crystal; system; theory; remark; ionization potential [eV]
GaCrS₂I₂; ultrathin sheet; HSE; -; 6.26
BiGe₂SbS₅; ultrathin sheet, both in-plane lattice constants changed by +0.75%; GGA-PBEsol; doubtful; 5.59
As4S3Se3; sheet; GGA-PBE; -; 5.52
MoSSe; ultrathin sheet, both in-plane lattice constants changed by -1%; PBE0@PBE; -; 6.09
HfSTe; sheet, +2.25% biaxial strain in its plane; r²SCAN; doubtful; 5.97
NiTiO2Br2; sheet; GGA-PBE; doubtful; 6.04
In3GaTe2Se2; sheet, -1% uniaxial strain in its plane, at right angles to a shortest lattice vector; DFT-LDA; doubtful; 5.77
CdPbBr₄; ultrathin sheet, both in-plane lattice constants changed by +0.5%; GGA-PBEsol; -; 6.71